Calculated properties

With r2SCAN+rVV10//rev-vdW-DF2, we obtain for Si-terminated tetragonal MoSi2(112) with 6.5 I per nm² preadsorbed plus a further adsorbed I atom (supercell area of 1.24 nm²) (remark: the same calculation in rev-vdW-DF2 missed its lab check on clean surfaces; the surface itself rearranges; the layer rearranges into a higher form than its reference, and a lower one may exist; the layer has a lower arrangement that the search missed) a surface binding energy of the adsorbate, Eb (negative if bound) of -1.91 eV and a ΔE_ads relative to the clean surface (positive = weaker adsorption) of 0.88 eV.
With vdW-DF2, we obtain for HfCp2Me2 adsorbed on bare θ-TaN(0001), ending in Ta (coverage 1.12 per nm², intact) (remark: the same calculation in r2SCAN+rVV10 missed its lab check; partly dissociated, with a bond stretched by over 18%; the surface is metastable, as it has a lower form; at best metastable, as a reacted form is lower in r2SCAN+rVV10) an adsorption energy, negative when adsorption is favourable of -0.12 eV.